## La2Pd4GaAs3 (P-4m2)
r2SCAN results
As 4p PDOS per atom integrated over occupied states: 3.6
centre of gravity of the occupied As 4p states with respect to the Fermi energy: -3.76 eV

## Sc2NiIr3Si4 (P-4m2, No. 115)
r2SCAN results
Si 3p PDOS per atom integrated over occupied states: 2.9
centre of gravity of the occupied Si 3p states with respect to the Fermi energy: -4.43 eV

## FeC6O2N6H8 (C2/m, No. 12)
r2SCAN+rVV10 results
N 2p PDOS per atom integrated over occupied states: 3.5
centre of gravity of the occupied N 2p states with respect to the top of the valence band: -5.56 eV
H 1s PDOS per atom integrated over occupied states: 0.5
centre of gravity of the occupied H 1s states with respect to the top of the valence band: -6.75 eV

## C16H8N4 (P21/c, No. 14)
r2SCAN+rVV10 results
C 2p PDOS per atom integrated over occupied states: 2.7
centre of gravity of the occupied C 2p states with respect to the top of the valence band: -4.89 eV
H 1s PDOS per atom integrated over occupied states: 0.7
centre of gravity of the occupied H 1s states with respect to the top of the valence band: -5.54 eV
N 2p PDOS per atom integrated over occupied states: 3.5
centre of gravity of the occupied N 2p states with respect to the top of the valence band: -4.02 eV

## Zr4ZnSnC2 (P-6m2, No. 187)
r2SCAN results
Sn 5p PDOS per atom integrated over occupied states: 2.8
centre of gravity of the occupied Sn 5p states with respect to the Fermi energy: -2.89 eV
C 2p PDOS per atom integrated over occupied states: 3.3
centre of gravity of the occupied C 2p states with respect to the Fermi energy: -3.16 eV

## C4H12Cl4S2Sn (P21/c, No. 14)
r2SCAN+rVV10 results
S 3p PDOS per atom integrated over occupied states: 4.0
Cl 3p PDOS per atom integrated over occupied states: 5.5
centre of gravity of the occupied Cl 3p states with respect to the top of the valence band: -1.31 eV

## V4Mo2In3C3 (C2/c, No. 15)
r2SCAN results
V 3d PDOS per atom integrated over occupied states: 3.9
centre of gravity of the occupied V 3d states with respect to the Fermi energy: -2.54 eV
Mo 4d PDOS per atom integrated over occupied states: 5.2
centre of gravity of the occupied Mo 4d states with respect to the Fermi energy: -3.35 eV
In 5s PDOS per atom integrated over occupied states: 1.1
centre of gravity of the occupied In 5s states with respect to the Fermi energy: -6.28 eV

## Pa2MoSi2 (P4/mbm, No. 127)
r2SCAN results
Si 3p PDOS per atom integrated over occupied states: 2.5
centre of gravity of the occupied Si 3p states with respect to the Fermi energy: -3.01 eV

## Tl2Pb3I8 (C2/m)
r2SCAN+rVV10 results
Tl 6s PDOS per atom integrated over occupied states: 2.0
centre of gravity of the occupied Tl 6s states with respect to the top of the valence band: -4.09 eV
Tl 6p PDOS per atom integrated over occupied states: 0.9
Pb 6s PDOS per atom integrated over occupied states: 2.0
centre of gravity of the occupied Pb 6s states with respect to the top of the valence band: -6.97 eV
Pb 6p PDOS per atom integrated over occupied states: 1.6

## Zr6AlO (R-3, No. 148)
r2SCAN results
Zr 4d PDOS per atom integrated over occupied states: 3.0
centre of gravity of the occupied Zr 4d states with respect to the Fermi energy: -1.45 eV
Al 3p PDOS per atom integrated over occupied states: 2.5
centre of gravity of the occupied Al 3p states with respect to the Fermi energy: -2.11 eV
O 2p PDOS per atom integrated over occupied states: 4.8
centre of gravity of the occupied O 2p states with respect to the Fermi energy: -7.11 eV

## Rb2CeAcS4 (P2/m)
r2SCAN+rVV10 results
Ac 5f PDOS per atom integrated over occupied states: 0.4
centre of gravity of the occupied Ac 5f states with respect to the top of the valence band: -2.69 eV
S 3p PDOS per atom integrated over occupied states: 4.9
centre of gravity of the occupied S 3p states with respect to the top of the valence band: -2.83 eV

## SrPd2AsH (Cmcm)
r2SCAN results
Pd 4d PDOS per atom integrated over occupied states: 9.4
centre of gravity of the occupied Pd 4d states with respect to the Fermi energy: -3.15 eV
As 4s PDOS per atom integrated over occupied states: 1.7
centre of gravity of the occupied As 4s states with respect to the Fermi energy: -11.61 eV
As 4p PDOS per atom integrated over occupied states: 3.9
centre of gravity of the occupied As 4p states with respect to the Fermi energy: -3.75 eV

## C13H12F3IN2 (P-1, No. 2)
r2SCAN+rVV10 results
I 5p PDOS per atom integrated over occupied states: 4.8
centre of gravity of the occupied I 5p states with respect to the top of the valence band: -1.95 eV
F 2p PDOS per atom integrated over occupied states: 5.2
centre of gravity of the occupied F 2p states with respect to the top of the valence band: -6.93 eV

## NaPd4P2 (Cmmm, No. 65)
r2SCAN results
Pd 4d PDOS per atom integrated over occupied states: 9.3
centre of gravity of the occupied Pd 4d states with respect to the Fermi energy: -3.15 eV
P 3p PDOS per atom integrated over occupied states: 3.6
centre of gravity of the occupied P 3p states with respect to the Fermi energy: -4.78 eV

## Hf2Sb3Te (Cm)
r2SCAN+rVV10 results
Hf 5d PDOS per atom integrated over occupied states: 3.2
centre of gravity of the occupied Hf 5d states with respect to the Fermi energy: -2.32 eV
Sb 5s PDOS per atom integrated over occupied states: 1.6
centre of gravity of the occupied Sb 5s states with respect to the Fermi energy: -9.14 eV
Sb 5p PDOS per atom integrated over occupied states: 3.4
centre of gravity of the occupied Sb 5p states with respect to the Fermi energy: -2.75 eV

## Zn6VO4(PO4)3 (P1, No. 1)
r2SCAN results
O 2p PDOS per atom integrated over occupied states: 5.1
centre of gravity of the occupied O 2p states with respect to the top of the valence band: -2.79 eV

## NaNpMo2O8 (I-4)
r2SCAN+U results
O 2p PDOS per atom integrated over occupied states: 4.8
centre of gravity of the occupied O 2p states with respect to the top of the valence band: -4.67 eV

## Mg3Au4Al2 (C2/m, No. 12)
r2SCAN results
Au 5d PDOS per atom integrated over occupied states: 9.7
centre of gravity of the occupied Au 5d states with respect to the Fermi energy: -5.49 eV
Al 3p PDOS per atom integrated over occupied states: 2.6
centre of gravity of the occupied Al 3p states with respect to the Fermi energy: -3.70 eV

## AgCrSnS4 (Imma, No. 74)
r2SCAN results
Sn 5p PDOS per atom integrated over occupied states: 1.9
S 3p PDOS per atom integrated over occupied states: 4.7
centre of gravity of the occupied S 3p states with respect to the top of the valence band: -2.94 eV

## C6H4AgNO2 (P21/c, No. 14)
r2SCAN+rVV10 results
Ag 4d PDOS per atom integrated over occupied states: 9.9
centre of gravity of the occupied Ag 4d states with respect to the top of the valence band: -1.76 eV
C 2p PDOS per atom integrated over occupied states: 2.7
centre of gravity of the occupied C 2p states with respect to the top of the valence band: -5.62 eV
O 2p PDOS per atom integrated over occupied states: 4.7
centre of gravity of the occupied O 2p states with respect to the top of the valence band: -3.37 eV

## VGaAl (Cmmm)
r2SCAN results
V 3d PDOS per atom integrated over occupied states: 4.0
centre of gravity of the occupied V 3d states with respect to the Fermi energy: -1.59 eV
Ga 4s PDOS per atom integrated over occupied states: 1.1
centre of gravity of the occupied Ga 4s states with respect to the Fermi energy: -6.72 eV
Ga 4p PDOS per atom integrated over occupied states: 2.3
centre of gravity of the occupied Ga 4p states with respect to the Fermi energy: -3.38 eV

## Ni3Pt2 (R-3m, No. 166)
r2SCAN results
Ni 3d PDOS per atom integrated over occupied states: 8.7
centre of gravity of the occupied Ni 3d states with respect to the Fermi energy: -2.16 eV
Pt 5d PDOS per atom integrated over occupied states: 9.0
centre of gravity of the occupied Pt 5d states with respect to the Fermi energy: -4.00 eV

## LiBaCeTe3 (Cmcm, No. 63)
r2SCAN+rVV10 results
Ba 5p PDOS per atom integrated over occupied states: 6.0
centre of gravity of the occupied Ba 5p states with respect to the top of the valence band: -13.72 eV
Ce 5d PDOS per atom integrated over occupied states: 1.9
Ce 4f PDOS per atom integrated over occupied states: 1.2
centre of gravity of the occupied Ce 4f states with respect to the top of the valence band: -0.15 eV
Te 5s PDOS per atom integrated over occupied states: 1.7

## LiVHP3O10 (P2/c, No. 13)
r2SCAN+U results
O 2p PDOS per atom integrated over occupied states: 4.9
centre of gravity of the occupied O 2p states with respect to the top of the valence band: -4.63 eV

## MgIn3Sn (P21/c, No. 14)
r2SCAN results
Sn 5p PDOS per atom integrated over occupied states: 2.7
centre of gravity of the occupied Sn 5p states with respect to the Fermi energy: -2.87 eV

## Sc3PdCu2Al3 (P-62m)
r2SCAN results
Al 3p PDOS per atom integrated over occupied states: 2.5
centre of gravity of the occupied Al 3p states with respect to the Fermi energy: -2.63 eV

## Ca5P3F (P63/mcm, No. 193)
r2SCAN results
P 3p PDOS per atom integrated over occupied states: 5.0
centre of gravity of the occupied P 3p states with respect to the top of the valence band: -2.37 eV
F 2p PDOS per atom integrated over occupied states: 5.8
centre of gravity of the occupied F 2p states with respect to the top of the valence band: -7.33 eV

## Ir2B3 (C2/m, No. 12)
r2SCAN results
Ir 5d PDOS per atom integrated over occupied states: 7.7
centre of gravity of the occupied Ir 5d states with respect to the Fermi energy: -4.70 eV
B 2p PDOS per atom integrated over occupied states: 2.4
centre of gravity of the occupied B 2p states with respect to the Fermi energy: -6.53 eV

## ScAg8 (I4/mmm, No. 139)
r2SCAN results
Sc 3d PDOS per atom integrated over occupied states: 1.8
centre of gravity of the occupied Sc 3d states with respect to the Fermi energy: -2.45 eV
Ag 4d PDOS per atom integrated over occupied states: 9.8
centre of gravity of the occupied Ag 4d states with respect to the Fermi energy: -4.98 eV

## Ba2LaRuO6 (C2/m)
r2SCAN results
Ba 5p PDOS per atom integrated over occupied states: 5.9
centre of gravity of the occupied Ba 5p states with respect to the top of the valence band: -11.54 eV
La 5d PDOS per atom integrated over occupied states: 1.4
centre of gravity of the occupied La 5d states with respect to the top of the valence band: -3.02 eV
La 4f PDOS per atom integrated over occupied states: 0.3
centre of gravity of the occupied La 4f states with respect to the top of the valence band: -1.96 eV

## CaGa2O(BO3)2 (R32)
r2SCAN results
O 2p PDOS per atom integrated over occupied states: 5.0
centre of gravity of the occupied O 2p states with respect to the top of the valence band: -2.60 eV

## Sr4CoSbO8 (Cmmm, No. 65)
r2SCAN+U results
O 2p PDOS per atom integrated over occupied states: 5.2
centre of gravity of the occupied O 2p states with respect to the top of the valence band: -2.13 eV